Computed values

r2SCAN meta-GGA run on ordered Ga₀.₁₂₅Al₀.₈₇₅N (Cm, monoclinic), Sb substitutional on Ga, chemically ordered alloy finished: local magnetic moment on the Sb atom in charge state -1, within its PAW sphere = 0.19 μB